First-principles data

Ti2Nb2MoNi (space group P4mm) | HSE06 hybrid DFT (remark: doubtful: it includes the strain energy of another functional's geometry) | formation energy per atom: -0.08 eV atom⁻¹